We ran r2SCAN meta-GGA on NaCl-type scandium monobismuthide and found that its root mean square Fermi velocity is 6.53 10⁵ m/s, its a-axis plasma frequency is 2.49 eV, its plasma energy along the b direction is 2.49 eV and its unscreened plasma frequency along c is 2.49 eV.
When W2Si3O12 in C2/c is calculated with r2SCAN meta-GGA, the V/N is 12 Å3/atom.
When Ti4FeMgO10 in Amm2 is calculated with r2SCAN+U (remark: without scattering by spins), the κL along a at room temperature (BTE, r2SCAN+U) is 6.80 W/(m K), the b-axis lattice thermal conductivity κl at room temperature from Boltzmann transport theory at the r²SCAN+U level is 8.20 W/(m K), the c-axis lattice thermal conductivity at room temperature from the Boltzmann transport equation with r2SCAN+U is 7.81 W/(m K), the maximum directional κL at room temperature from the r2SCAN+U phonon Boltzmann transport equation is 8.20 W/(m K) and the orientation-averaged κph at room temperature with all elements monoisotopic (Boltzmann transport, r2SCAN with a Hubbard U correction) is 7.62 W/(m K).
We ran Boltzmann equation in r2SCAN+U on CuO (copper monoxide) in Pbam (temperature: 300) and found that its r2SCAN+U average phonon linewidth-to-frequency ratio at room temperature is 0.9 % and its wave-like tunneling fraction of the lattice thermal conductivity at room temperature from the Boltzmann transport equation with r2SCAN+U is 1.86 %.
We ran Boltzmann equation in r2SCAN on ZrBa4Sb4 in P-1 (temperature: 300) and found that its lattice thermal conductivity (κxx + κyy + κzz)/3 at room temperature (r2SCAN, BTE) is 0.46 W/(m K), its minimum over directions of the lattice thermal conductivity κl at room temperature from r2SCAN Boltzmann transport is 0.37 W/(m K), its κph anisotropy ratio (max/min, 300 K, r2SCAN-BTE) is 1.46, its average frequency-normalised phonon broadening at room temperature at the r2SCAN level is 3.3 % and its r2SCAN coherence fraction κC/(κP + κC) at room temperature is 31 %.
When MoV2Si in P42/mmc (spin-orbit: if heavy) is calculated with r2SCAN with the coupling to phonons, the γ (r2SCAN, with SOC correction if any) is 6.18 mJ/(mol K²).
We ran r2SCAN meta-GGA on BeTaB in P63/mmc and found that its root mean square Fermi velocity is 6.08 10⁵ m/s, its a-axis plasma frequency is 2.87 eV, its plasma energy along the b direction is 2.87 eV and its unscreened plasma frequency along c is 2.93 eV.
We ran r2SCAN+U on 9R-BaMnO3 in R-3m and found that its compression modulus is 118 GPa.
We ran r2SCAN meta-GGA on La3Sc3Sb5Te in P3m1 and found that its calculated band gap is 0.0 eV.
When InAgSr2P2H2 in P-4m2 is calculated with HSE06 hybrid DFT (remark: with a line 90% as strong at 765 cm⁻¹), the HSE06 frequency of the most intense IR mode is 853 cm⁻¹.
We ran vdW-DF-cx on PtPbSe3 in Pnma and found that its magnetic moment is 0.0 μ_B/atom.
When SnGeTe2 in R3m is calculated with derived from AMSET without the carriers' screening of phonons (r2SCAN's bands fitted to HSE06's, with spin-orbit coupling), and from the phonons' Boltzmann equation (r2SCAN+rVV10), the zT_max (n-type, 300 K, calculated κ_lat) is 0.28.
We ran r2SCAN meta-GGA on Ag2AsS3 in Cm and found that its V/N is 22 Å3/atom.
We ran r2SCAN, harmonic on Pd6Ca2H in Fm-3m and found that its lowest Γ-point optical phonon frequency (r2SCAN, negative if imaginary) is -95 cm⁻¹, its highest zone-centre mode frequency from r²SCAN, neglecting LO–TO splitting is 227 cm⁻¹, its ω_min at cell-doubling q-points (r2SCAN, negative if imaginary) is -168 cm⁻¹, its r2SCAN most negative phonon frequency (0 if no imaginary modes) is -168 cm⁻¹ and its max. phonon freq. (r2SCAN) is 231 cm⁻¹.
We ran r2SCAN+rVV10 on W4B4Se11S in P-3m1 and found that its V/N is 19 Å3/atom.
We ran r2SCAN+U on murdochite-type MnMg6O8 and found that its magnetic moment is 0.0 μ_B/atom.
When MgAs2 in I4122 is calculated with r2SCAN meta-GGA, the magnetic moment is 0.0 μ_B/atom.
When In4ZnON4 in Cmc21 is calculated with r2SCAN+rVV10, the compression modulus is 140 GPa.
We ran r2SCAN meta-GGA on a (100)-oriented surface of MgB2C2 in Pbcn and found that its WF is 2.7 eV.
We ran r2SCAN, for the best-conducting or the mean polarisation on L12 Mg3In in Pm-3m and found that its lowest plasmon energy ħω_p (highest-conductivity or averaged polarization) is 11.53 eV.
When Ni3Li in Imm2 is calculated with r2SCAN, at 300 K with vibrations, the r2SCAN volume at room temperature including vibrational effects is 10.70 Å3/atom.
When La2Zn6Si3 in P-62m is calculated with r2SCAN meta-GGA, the modulus of elasticity in shear is 62 GPa and the modulus of elasticity in tension is 151 GPa.
We ran Boltzmann equation in PET-MAD, on a structure that the potential relaxed and DFT didn't on NbScMg2O6 in R3 (temperature: 300) and found that its isotropic average of the lattice thermal conductivity κl at room temperature from MLP-based BTE calculations is 7.00 W/(m K), its lattice contribution to the thermal conductivity at room temperature, maximum over all directions (Boltzmann transport, machine-learnt potential) is 7.16 W/(m K), its lowest directional lattice thermal conductivity at room temperature from the Boltzmann transport equation with a machine-learning interatomic potential is 6.68 W/(m K), its mean phonon thermal conductivity κph at room temperature for isotopically pure material (Boltzmann transport, machine-learned force field) is 7.02 W/(m K), its mode-averaged relative phonon linewidth ⟨Γ/ω⟩ (MLFF + BTE, 300 K) is 2.10 % and its relative coherence contribution to the lattice thermal conductivity at room temperature (BTE, machine-learned potential) is 7.00 %.
When NiCoZr4 in I422 is calculated with r2SCAN meta-GGA, the magnetic moment is 0.0 μ_B/atom.
We ran r2SCAN meta-GGA on BeThB3 in P4/mbm and found that its V/N is 12 Å3/atom.
When Ti2Cu3NaO6 in C2/m is calculated with r2SCAN+U, the compression modulus is 128 GPa.
When ThGa4SrN6 in Cm is calculated with DFT (PBEsol), the magnetic moment is 0.0 μ_B/atom.
We ran r2SCANh on ZnGeTe2 in I-42d and found that its calculated minimum direct band gap is 1.68 eV, its calculated band gap with SOC is 0.92 eV, its theoretical density is 4.94 g/cm³ and its signed distance to the hull of all other phases (positive above) is 223 meV/atom.
When TiMn2O6 in P1 is calculated with PBEsol+U, of the electrons alone, at long wavelengths, the refr. index is 2.898 and the n_max − n_min is 0.551.
We ran r2SCAN meta-GGA on Si7P9H3 in P3 and found that its V/N is 23 Å3/atom.
When MnFe in Pm-3m (double counting: fixed, bands: r2scan, kelvin: 600) is calculated with r2SCAN+DMFT at 600 K with a fixed double counting, the sensitivity of the electrical resistivity to a factor-of-ten decrease in the assumed scattering rate is 5 %, the paramagnetic-state power factor at 600 K from dynamical mean-field theory is 0.0 μW/(cm K²) and the κel (DMFT, PM phase, T = 600 K) is 15.0 W/(m K).
We ran r2SCAN meta-GGA on Co4YLu in F-43m and found that its theoretical density is 9.23 g/cm³, its signed distance to the hull of all other phases (positive above) is 30 meV/atom, its cohesive energy Ec is 4.70 eV per atom and its DOS at the Fermi level is 1.05 per eV per atom.